Computed values

Crystal & Case & Functional & Result \\
\hline
cyclic C(C(C)(CH2))CCC(CH3)(O)CHCH adsorbed on Ru(10-11) & - & rev-vdW-DF2 & shortest bond from adsorbate C to surface Ru 2.08 Å; shortest bond from adsorbate O to surface Ru 2.04 Å; longest C-C bond length within the adsorbate 1.54 Å; C-O bond length within the adsorbate 1.47 Å \\
polar orthorhombic (Pca21) Hf0.5Zr0.5O2 with Sc on 3.12% of the cation sites and Ta on 3.12% of the cation sites & fully relaxed (zero stress), one Hf15Zr15ScTaO64 SQS realization, single ferroelectric domain, Voigt axes 1 ∥ long lattice vector and 3 ∥ P counted from fluorite & r2SCAN+rVV10 & clamped-ion piezoelectric constant e33 0.64 C/m²; internal-strain part of the piezoelectric constant e33 -2.15 C/m²; clamped-ion elastic constant C33 440 GPa \\